Simulation summary

- InGaZnO4 with an amorphous structure, Ga atom (bonded to 5 O at 1.87 to 2.34 Å), quenched sample no. 5, free of defects: r2SCAN with semicore states (remark: such values missed their lab check; a learned potential made the glass) ⁷¹Ga NMR quadrupolar coupling parameter C_Q 25.7 MHz